Calculated properties

crystal  symmetry  case  method  result  expt.
Co2MgLu3  P4/mmm, No. 123  -  r2SCAN  maximum local magnetic moment 1.34 μ_B; μ_0M 0.11 T; magnitude of the spin polarization at the Fermi level 45 %; E(lowest non-FM order) − E(FM) 11 meV per magnetic atom  -
Rb2Mg(H2P2O7)2·2H2O  P-1, No. 2  -  r²SCAN+rVV10  compression modulus 25 GPa  -
PdNi2P  Cmcm, No. 63  -  r2SCAN  shear modulus μ 68 GPa; Young's modulus (Y) 182 GPa  -
ordered Mg0.5Zn0.5O  P3m1, No. 156  (11-20) facet  r2SCAN  surface energy σ 1.4 J m-2  -
Al4Mn3Si2  C2, No. 5  -  r2SCAN  magnetic moment 0.1 Bohr magnetons per atom  -
CoH6C4O6  P21/c  -  r²SCAN+U+rVV10  calculated energy band gap 3.6 eV  -
SnLa2Se  I4_1/amd, No. 141  -  HSE06  calculated energy band gap 0.0 eV  -
GaTa5B2  I4/mcm, No. 140  (114) facet  r2SCAN  surface energy σ 3.0 J m-2  -
SrZnC2O6  R-3, No. 148  -  r2SCAN  shear modulus μ 32 GPa; Young's modulus (Y) 88 GPa  -
Al16Rh7Sc6  Fm-3m, No. 225  -  PBEsol  ω_log 14.6 meV; London penetration depth λ_L in the clean limit 137 nm; intrinsic coherence length ξ_0 43 nm; relative width of the superconducting gap distribution on the Fermi surface 23 %; λ_ep⟨(ħω)²⟩ 246 meV²  -
SnInZr  Cmcm, No. 63  -  the RPA on the bulk modulus (on r²SCAN's orbitals)  RPA bulk modulus 93.3 GPa  -
Al2TeSe2  Cc, No. 9  -  r2SCAN  shear modulus μ 20 GPa; Young's modulus (Y) 49 GPa  -
V2La5O12  C2/m, No. 12  -  HSE06  calculated minimum direct band gap 1.72 eV; crystal density 5.87 g/cm³; energy above the lowest-energy combination of other phases 66 meV/atom  -
α-AgGaO2  R-3m  -  AFQMC on cohesion (against r²SCAN)  auxiliary-field quantum Monte Carlo correction to the cohesive energy -0.02 eV/atom  -
YLaO3  Ibca, No. 73  -  HSE06  mean atomic volume 16 Å^3/atom  -
MoVZr  Imma, No. 74  (031) facet  r2SCAN  surface energy σ 2.5 J m-2  -
LiNbO3-type SnMgO3  -  -  HSE06  mean atomic volume 11 Å^3/atom  -
Ba4OF6  P4_2/nmc, No. 137  -  HSE06  calculated minimum direct band gap 5.03 eV  -
CoSc2  I4/mcm, No. 140  -  PBEsol  crystal density 4.62 g/cm³; energy above the lowest-energy combination of other phases 18 meV/atom; electronic density of states at the Fermi level N(E_F) 1.22 per eV per atom  -
VZrCl6  P-31m, No. 162  -  r²SCAN+D4  compression modulus 13 GPa  -
BeZn4S5  I-4, No. 82  -  G0W0 from r²SCAN  calculated difference between the direct and fundamental G0W0 band gaps without excitonic effects 0.00 eV  -
β-Cu2V2O7  C2/c  -  r2SCAN  crystal density 3.87 g/cm³; energy above the lowest-energy combination of other phases -7 meV/atom; cohesive energy E_c 5.25 eV/atom  density = 3.869 g/cm³ (β (ziesite), calculated from X-ray cell)
Mo2Na2O7  Cmce, No. 64  -  r2SCAN  shear modulus μ 27 GPa; Young's modulus (Y) 68 GPa  -
cubic BaF2  Fm-3m, No. 225  (111) facet  r²SCAN+rVV10  ionization energy 7.7 eV  -
Zr2CN  R-3m, No. 166  -  r2SCAN  crystal density 6.88 g/cm³; energy above the lowest-energy combination of other phases 8 meV/atom; cohesive energy E_c 7.47 eV/atom; electronic density of states at the Fermi level N(E_F) 0.25 per eV per atom  -
CuRbO2  Cmcm, No. 63  -  HSE06  calculated minimum direct band gap 3.41 eV  -
AlTaB  Cmcm, No. 63  -  r2SCAN  shear modulus μ 139 GPa; Young's modulus (Y) 341 GPa  -
wurtzite AlN  -  -  r²SCAN+rVV10  crystal density 3.29 g/cm³; energy above the lowest-energy combination of other phases -1665 meV/atom; cohesive energy E_c 5.96 eV/atom  density = 3.26 g/cm³ (hexagonal, theoretical), cohesive energy = 266 kcal/mol (atomization energy per formula unit)
ordered CuTe0.75S0.25  Pmn2_1, No. 31  (001) facet  r²SCAN+rVV10  surface energy σ 0.4 J m-2  -
AuNb  P4/nmm, No. 129  -  r2SCAN  heat of formation -0.1 eV/atom  -
BiYTe3  R3m, No. 160  (0001) facet  r²SCAN+rVV10  surface energy σ 0.2 J m-2  -
TlI  Fm-3m, No. 225  -  HSE06  calculated energy band gap 2.8 eV  TlI (Cmcm): band gap = 2.79 eV